DFT results

compound  case  theory  remark  result
reaction Cu(P(CH3)3)(Cp)* → Cu(Cp)* + P(CH3)3* on Al-terminated θ-CuAl2(001) precovered with 15.9 Al per nm²  supercell area of 1.83 nm²  harmonic transition-state theory on r2SCAN+rVV10//rev-vdW-DF2  the same calculation in rev-vdW-DF2 missed its lab check on clean surfaces' barriers; an adsorbed state may be short-lived; may be too fast, as any rise to the separated fragments isn't counted  log10 of the forward rate constant in s⁻¹ (200 °C) 7.2; log10 of the forward rate constant in s⁻¹ (300 °C) 8.2; log10 of the forward rate constant in s⁻¹ (400 °C) 8.9
reaction Mo(N(CH3)2)4* → Mo(N(CH3)2)3* + N(CH3)2* on Si-terminated tetragonal MoSi2(112) precovered with 4.8 I per nm²  supercell area of 1.65 nm²  harmonic transition-state theory on rev-vdW-DF2  this method missed its lab check on clean surfaces' barriers; includes a transfer of charge that depends on the cell, and is probably overstated; the surface itself rearranges; the layer rearranges into a higher form than its reference, and a lower one may exist; only an estimate, as no saddle converged; may be too fast, as any rise to the separated fragments isn't counted  log10 of the forward rate constant in s⁻¹ (200 °C) -4.4; log10 of the forward rate constant in s⁻¹ (300 °C) -1.8; log10 of the forward rate constant in s⁻¹ (400 °C) -0.1
reaction Si2H6* + Cl* → SiH3SiH2* + HCl* on the Si/Ti-terminated Ti5Si3(0001) surface  -  harmonic transition-state theory on RPBE//rev-vdW-DF2  the program warned about an electronic state; a much lower path may exist  log10 of the forward rate constant in s⁻¹ (200 °C, per site at unit coverages) -19.4; log10 of the forward rate constant in s⁻¹ (300 °C, per site at unit coverages) -13.6; log10 of the forward rate constant in s⁻¹ (400 °C, per site at unit coverages) -9.5; log10 of the backward rate constant in s⁻¹ (300 °C, per site at unit coverages) 5.2
splitting of surface-bound HCHO into surface-bound CH2 and O on the rhodium (111) surface already carrying 1.9 cyclopentadienyl ligands per square nanometer  supercell area of 1.57 nm²  harmonic transition-state theory on RPBE//rev-vdW-DF2  -  log10 of the forward rate constant in s⁻¹ (200 °C) 1.9; log10 of the forward rate constant in s⁻¹ (300 °C) 3.9; log10 of the forward rate constant in s⁻¹ (400 °C) 5.3; log10 of the backward rate constant in s⁻¹ (300 °C, per site at unit coverages) 1.7
reaction Ru(C6H6)(chd)* → Ru(cyclo[CCHCHCHCHCH])(chd)* + H* on Ru(10-15) precovered with 5.9 O per nm²  1.69 nm² cell, chd: 1,3-cyclohexadiene  harmonic transition-state theory on rev-vdW-DF2  this method missed its lab check on clean surfaces' barriers; the layer rearranges into a higher form than its reference, and a lower one may exist; an adsorbate's ring lies on the surface, and has nearly left its metal; the search may have missed a lower arrangement of the layer; may be too fast, as any rise to the separated fragments isn't counted  log10 of the forward rate constant in s⁻¹ (200 °C) 8.6; log10 of the forward rate constant in s⁻¹ (300 °C) 9.4; log10 of the forward rate constant in s⁻¹ (400 °C) 10.0
reaction NbH3Cp2* → NbH2Cp2* + H* on Si-terminated NbSi2(10-12) precovered with 4.9 I per nm²  supercell area of 2.05 nm²  harmonic transition-state theory on rev-vdW-DF2  this method missed its lab check on clean surfaces' barriers; the surface itself rearranges; may be too fast, as any rise to the separated fragments isn't counted  log10 of the forward rate constant in s⁻¹ (200 °C) 5.0; log10 of the forward rate constant in s⁻¹ (300 °C) 6.4; log10 of the forward rate constant in s⁻¹ (400 °C) 7.4
reaction Ni(EtCp)2* → Ni(cyclo[C(CHCH3)CHCHCHCH])(EtCp)* + H* on Al/Ni-terminated NiAl(110) precovered with 21.9 Ni per nm²  supercell area of 1.64 nm²  harmonic transition-state theory on r2SCAN+rVV10//rev-vdW-DF2  the same calculation in rev-vdW-DF2 missed its lab check on clean surfaces' barriers; may include the slab's own magnetism; the program warned about an electronic state; may be too fast, as any rise to the separated fragments isn't counted  log10 of the forward rate constant in s⁻¹ (200 °C) 7.5; log10 of the forward rate constant in s⁻¹ (300 °C) 8.4; log10 of the forward rate constant in s⁻¹ (400 °C) 9.1; log10 of the reaction probability per collision from the gas (300 °C) 0.0
the reaction Al(N(CH3)2)* + H* → Al* + HN(CH3)2* on Al/Ru-terminated RuAl(110)  -  harmonic transition-state theory on optB88-vdW//rev-vdW-DF2  the same calculation in rev-vdW-DF2 missed its lab check on barriers; the saddle is only one stage's, and another may be higher; DFT didn't follow the whole path  log10 of the forward rate constant in s⁻¹ (200 °C, per site at unit coverages) -1.0; log10 of the forward rate constant in s⁻¹ (300 °C, per site at unit coverages) 1.4; log10 of the forward rate constant in s⁻¹ (400 °C, per site at unit coverages) 3.0; log10 of the backward rate constant in s⁻¹ (300 °C, per site at unit coverages) 7.0
Ir(CH2CHCH2)(CO)3(a) → Ir(CO)3(a) + CH2CHCH2(a) on Ir(211) precovered with 7.7 × 10¹⁴ NH/cm²  supercell area of 1.82 nm²  harmonic transition-state theory on rev-vdW-DF2  this method missed its lab check on clean surfaces' barriers; an adsorbed state may be short-lived; it may split as it lands; the barrier may be far too high, as the path may not begin at the reactant's lowest pose; may be too fast, as any rise to the separated fragments isn't counted  log10 of the forward rate constant in s⁻¹ (200 °C) 2.0; log10 of the forward rate constant in s⁻¹ (300 °C) 3.8; log10 of the forward rate constant in s⁻¹ (400 °C) 5.1
reaction Si3H8* → SiH3SiH2* + SiH3* on Si-terminated MnP-type RhSi(011) (axes b < a < c) precovered with 4.4 CH2CHCH2 per nm²  supercell area of 1.58 nm²  harmonic transition-state theory on rev-vdW-DF2  this method missed its lab check on clean surfaces' barriers; no saddle, and the path may rise further  log10 of the forward rate constant in s⁻¹ (200 °C) -15.4; log10 of the forward rate constant in s⁻¹ (300 °C) -10.2; log10 of the forward rate constant in s⁻¹ (400 °C) -6.6; log10 of the reaction probability per collision from the gas (300 °C, if the layer doesn't block it) -23.3
surface reaction cyclo[C(CH2CH3)(SiI2)CHCHCHCH]* → (EtCp)* + SiI2* over Ni/Si-terminated NiSi(010), axis setting b < a < c  -  harmonic transition-state theory on rev-vdW-DF2  this method missed its lab check on barriers; a lower path, on which other bonds change too, may exist; only an estimate, as no saddle converged  log10 of the forward rate constant in s⁻¹ (200 °C) 1.0; log10 of the forward rate constant in s⁻¹ (300 °C) 3.3; log10 of the forward rate constant in s⁻¹ (400 °C) 4.9; log10 of the backward rate constant in s⁻¹ (300 °C, per site at unit coverages) -0.9
elementary step SiHCl3* → SiCl3* + H* on RuSi(110) (CsCl structure, Ru/Si termination) precovered with 14.4 Si nm⁻²  supercell area of 0.97 nm²  harmonic transition-state theory on RPBE//rev-vdW-DF2  the reactant is unbound in this method, so this means little  log10 of the forward rate constant in s⁻¹ (200 °C) 1.9; log10 of the forward rate constant in s⁻¹ (300 °C) 3.7; log10 of the forward rate constant in s⁻¹ (400 °C) 4.9
reaction Al(CH3)* + H* → Al* + CH4* on Al-terminated D023-ZrAl3(110)  -  harmonic transition-state theory on r2SCAN+rVV10//rev-vdW-DF2  the same calculation in rev-vdW-DF2 missed its lab check on barriers  log10 of the forward rate constant in s⁻¹ (200 °C, per site at unit coverages) -8.6; log10 of the forward rate constant in s⁻¹ (300 °C, per site at unit coverages) -4.8; log10 of the forward rate constant in s⁻¹ (400 °C, per site at unit coverages) -2.2; log10 of the backward rate constant in s⁻¹ (300 °C, per site at unit coverages) -4.9
reaction MoO(acac)2(OH)* + H* → MoO(acac)2* + H2O* on Mo(111)  acac: acetylacetonate  harmonic transition-state theory on optB88-vdW//rev-vdW-DF2  the same calculation in rev-vdW-DF2 missed its lab check on barriers; close to its periodic image, so may depend on the cell's size; the barrier may be far too high, as the path may not begin at the reactant's lowest pose; only an estimate, as no saddle converged  log10 of the forward rate constant in s⁻¹ (200 °C, per site at unit coverages) -16.8; log10 of the forward rate constant in s⁻¹ (300 °C, per site at unit coverages) -11.6; log10 of the forward rate constant in s⁻¹ (400 °C, per site at unit coverages) -7.9
CH3I(ads) → CH3(ads) + I(ads) on clean Si-terminated ZrSi2(021), axes c < a < b  -  harmonic transition-state theory on optB88-vdW//rev-vdW-DF2  the same calculation in rev-vdW-DF2 missed its lab check on barriers  log10 of the forward rate constant in s⁻¹ (200 °C) 5.9; log10 of the forward rate constant in s⁻¹ (300 °C) 7.1; log10 of the forward rate constant in s⁻¹ (400 °C) 7.9; log10 of the backward rate constant in s⁻¹ (300 °C, per site at unit coverages) -10.9; log10 of the reaction probability per collision from the gas (300 °C) -2.0
MoOCl4(ads) → MoCl4(ads) + O(ads) on Si-terminated Mo3Si(110), N(CH3)2-precovered at 3.0 nm⁻²  supercell area of 1.35 nm²  harmonic transition-state theory on r2SCAN+rVV10//rev-vdW-DF2  the same calculation in rev-vdW-DF2 missed its lab check on clean surfaces' barriers; the barrier may be too high, as the path starts above the reactants' lowest state; the saddle has no imaginary mode on a rigid slab; the layer rearranges into a higher form than its reference, and a lower one may exist; may be too fast, as any rise to the separated fragments isn't counted  log10 of the forward rate constant in s⁻¹ (200 °C) 9.1; log10 of the forward rate constant in s⁻¹ (300 °C) 9.8; log10 of the forward rate constant in s⁻¹ (400 °C) 10.3; log10 of the reaction probability per collision from the gas (300 °C, if the layer doesn't block it) 0.0